First-principles data

When the gas-phase dissociative ionization e⁻ + Mg(OH)(OtBu) → Mg(OH) + OtBu⁺ (rearranged) + 2 e⁻ is calculated with PBE0-D3(BJ)//ωB97X-D3(BJ) (remark: not checked against measurements), the thermochemical threshold energy at 0 K is 9.77 eV.

When GeH$_{2}$(NH$_{2}$)⁻ formation by electron attachment to gas-phase GeH$_{3}$(NH$_{2}$) with loss of a neutral hydrogen atom is calculated with ωB97M-V//ωB97X-D3(BJ) (remark: not checked against measurements), the thermochemical threshold energy at 0 K is 2.00 eV.

When the gas-phase dissociative electron attachment e⁻ + Ir(Me-amd)(cod) → Ir(cod)⁻ + Me-amd (Me-amd: N,N'-dimethylacetamidinato, cod: 1,5-cyclooctadiene) is calculated with ωB97M-V//ωB97X-D3(BJ) (remark: not checked against measurements), the thermochemical threshold energy at 0 K is 4.45 eV.

We ran PBE0-D3(BJ)//ωB97X-D3(BJ) on the gas-phase dissociative ionization e⁻ + BH3(PMe3) → BH2(PMe3)⁺ + H + 2 e⁻ (remark: not checked against measurements) and found that its thermochemical threshold energy at 0 K is 9.70 eV.

We ran PBE0-D3(BJ)//ωB97X-D3(BJ) on the gas-phase ion-pair formation e⁻ + InO(OH) → InO⁺ (as loosely held pieces) + OH⁻ + e⁻ (remark: not checked against measurements) and found that its thermochemical threshold energy at 0 K is 10.14 eV.

When the electron-induced dipolar dissociation of gaseous C$_{2}$HCl$_{3}$ into H⁻ and CCl$_{2}$CCl⁺ (parent molecule: trichloroethylene) is calculated with PBE0-D3(BJ)//ωB97X-D3(BJ) (remark: not checked against measurements), the thermochemical threshold energy at 0 K is 12.74 eV.

We ran ωB97M-V//ωB97X-D3(BJ) on the gas-phase dissociative ionization e⁻ + GeMe3(OiPr) → GeMe2(OiPr) + CH3⁺ + 2 e⁻ (remark: not checked against measurements) and found that its thermochemical threshold energy at 0 K is 13.14 eV.

When electron-impact cracking of AlF(OH) gas to AlF⁺ + OH + 2e⁻ is calculated with PBE0-D3(BJ)//ωB97X-D3(BJ) (remark: not checked against measurements), the thermochemical threshold energy at 0 K is 12.88 eV.

When the gas-phase ion-pair formation e⁻ + BaI2 → BaI⁺ + I⁻ + e⁻ is calculated with CCSD(T)//ωB97X-D3(BJ) (remark: not checked against measurements), the thermochemical threshold energy at 0 K is 5.84 eV.

We ran B2GP-PLYP-D3(BJ)//ωB97X-D3(BJ) on the gas-phase dissociative electron attachment e⁻ + MeCN → CN + CH3⁻ (parent molecule: acetonitrile) (remark: not checked against measurements) and found that its thermochemical threshold energy at 0 K is 5.43 eV.

We ran B2GP-PLYP-D3(BJ)//ωB97X-D3(BJ) on the gas-phase dissociative electron attachment e⁻ + SiMe3(NEtMe) → SiMe3⁻ + NEtMe (remark: not checked against measurements) and found that its thermochemical threshold energy at 0 K is 3.24 eV.

We ran r²SCAN-D4//ωB97X-D3(BJ) on gas-phase negative ion formation via e⁻ + WF$_{2}$Cl$_{4}$ → WFCl$_{4}$ + F⁻ (remark: not checked against measurements) and found that its thermochemical threshold energy at 0 K is 1.02 eV.

When the gas-phase dissociative electron attachment e⁻ + Hf(SH)4 → Hf(SH)3 + SH⁻ is calculated with PBE0-D3(BJ)//ωB97X-D3(BJ) (remark: not checked against measurements), the thermochemical threshold energy at 0 K is 1.92 eV.

When the gas-phase dissociative ionization e⁻ + RhCp(CO)(NMe3) → RhCp(NMe3) + CO⁺ + 2 e⁻ is calculated with PBE0-D3(BJ)//ωB97X-D3(BJ) (remark: not checked against measurements), the thermochemical threshold energy at 0 K is 16.28 eV.

When the gas-phase dissociative electron attachment e⁻ + IrHCl3 → IrHCl2 + Cl⁻ is calculated with B2GP-PLYP-D3(BJ)//ωB97X-D3(BJ) (remark: not checked against measurements), the thermochemical threshold energy at 0 K is -1.06 eV.

We ran r²SCAN-D4//ωB97X-D3(BJ) on the gas-phase dissociative electron attachment e⁻ + ZnMe(NMe2) → Zn(NMe2)⁻ + CH3 (remark: not checked against measurements) and found that its thermochemical threshold energy at 0 K is 1.66 eV.

When the gas-phase electron–OsO$_{2}$F$_{2}$ collision process yielding the OsO$_{2}$F⁺ fragment ion, a neutral F atom and 2 free electrons is calculated with PBE0-D3(BJ)//ωB97X-D3(BJ) (remark: not checked against measurements), the thermochemical threshold energy at 0 K is 13.63 eV.

When the gas-phase ion-pair formation e⁻ + SnCl4(NMe3) → SnCl4⁻ + NMe3⁺ + e⁻ is calculated with B2GP-PLYP-D3(BJ)//ωB97X-D3(BJ) (remark: not checked against measurements), the thermochemical threshold energy at 0 K is 6.12 eV.

When the ionizing collision of an electron with a free SiHFClI molecule producing SiHClI + F⁺ + 2e is calculated with CCSD(T)//ωB97X-D3(BJ) (remark: not checked against measurements), the thermochemical threshold energy at 0 K is 23.84 eV.

We ran CCSD(T)//ωB97X-D3(BJ) on the ionizing collision of an electron with a free PtCl$_{2}$ molecule producing PtCl + Cl⁺ + 2e (remark: not checked against measurements) and found that its thermochemical threshold energy at 0 K is 16.46 eV.

We ran PBE0-D3(BJ)//ωB97X-D3(BJ) on electron-attachment-induced NH$_{3}$ loss from gas-phase NbCl$_{5}$(NH$_{3}$) giving NbCl$_{5}$⁻ (remark: not checked against measurements) and found that its thermochemical threshold energy at 0 K is -2.09 eV.

When the gas-phase dissociative ionization e⁻ + Cu(OH) → Cu + OH⁺ + 2 e⁻ is calculated with CCSD(T)//ωB97X-D3(BJ) (remark: not checked against measurements), the thermochemical threshold energy at 0 K is 16.17 eV.

When the gas-phase dissociative electron attachment e⁻ + Fe(CO)3(CNMe) → Fe(CO)2(CNMe)⁻ + CO (CNMe: methyl isocyanide) is calculated with B2GP-PLYP-D3(BJ)//ωB97X-D3(BJ) (remark: not checked against measurements; the double hybrid and the other functionals disagree; a ground state's spin is unsure; spin-contaminated; an electronic state is unsure), the thermochemical threshold energy at 0 K is 1.16 eV.

We ran r²SCAN-D4//ωB97X-D3(BJ) on the gas-phase ion-pair formation e⁻ + GaMe(dmae) → Ga(dmae)⁺ + CH3⁻ + e⁻ (dmae: 2-dimethylaminoethoxo) (remark: not checked against measurements) and found that its thermochemical threshold energy at 0 K is 8.58 eV.

We ran r²SCAN-D4//ωB97X-D3(BJ) on the gas-phase dissociative electron attachment e⁻ + YH(NHMe)2 → YH(NHMe)⁻ + NHMe (remark: not checked against measurements) and found that its thermochemical threshold energy at 0 K is 3.09 eV.

When the electron-induced dipolar dissociation of gaseous S(O)H into O⁻ and SH⁺ is calculated with PBE0-D3(BJ)//ωB97X-D3(BJ) (remark: not checked against measurements), the thermochemical threshold energy at 0 K is 13.23 eV.

When the gas-phase dissociative ionization e⁻ + SeH(iPr) → Se(iPr)⁺ + H + 2 e⁻ is calculated with B2GP-PLYP-D3(BJ)//ωB97X-D3(BJ) (remark: not checked against measurements), the thermochemical threshold energy at 0 K is 11.62 eV.

When the gas-phase dissociative electron attachment e⁻ + FeCl(CO)4 → Fe(CO)4 + Cl⁻ is calculated with B2GP-PLYP-D3(BJ)//ωB97X-D3(BJ) (remark: not checked against measurements; a ground state's spin is unsure; spin-contaminated), the thermochemical threshold energy at 0 K is -0.36 eV.

We ran B2GP-PLYP-D3(BJ)//ωB97X-D3(BJ) on the gas-phase dissociative ionization e⁻ + Zr(NEtMe)2 → Zr(NEtMe)⁺ (rearranged) + NEtMe + 2 e⁻ (remark: not checked against measurements; a ground state's spin is unsure) and found that its thermochemical threshold energy at 0 K is 9.44 eV.

We ran PBE0-D3(BJ)//ωB97X-D3(BJ) on the gas-phase dissociative electron attachment e⁻ + ZnH(NMe2) → Zn(NMe2) + H⁻ (remark: not checked against measurements) and found that its thermochemical threshold energy at 0 K is 2.76 eV.

We ran B2GP-PLYP-D3(BJ)//ωB97X-D3(BJ) on SiBr$_{3}$SiBr$_{2}$⁻ formation by electron attachment to gas-phase Si$_{2}$Br$_{6}$ with loss of a neutral bromine atom (parent molecule: hexabromodisilane) (remark: not checked against measurements) and found that its thermochemical threshold energy at 0 K is 0.48 eV.

We ran B2GP-PLYP-D3(BJ)//ωB97X-D3(BJ) on the gas-phase dissociative ionization e⁻ + GeH2(OH) → GeH2 + OH⁺ + 2 e⁻ (remark: not checked against measurements) and found that its thermochemical threshold energy at 0 K is 16.12 eV.